Simulation summary

| Compound | Theory | Remark | Longest Hf-C bond length within the adsorbate [Å] | Longest Hf-H bond length within the adsorbate [Å] | C-H bond length within the adsorbate [Å] | Longest Hf-Cl bond length within the adsorbate [Å] | Cl-H bond length within the adsorbate [Å] | Hf-N bond length within the adsorbate [Å] |
|---|---|---|---|---|---|---|---|---|
| Hf(HCl)(NH2)Cp2Cl adsorbed on Hf/N-terminated HfN(100) | rev-vdW-DF2 | an adsorbate's ring lies on the surface, and has nearly left its metal; some starts fell apart, so it may be short-lived | 2.56 | 2.12 | 1.17 | 3.03 | 1.31 | 2.24 |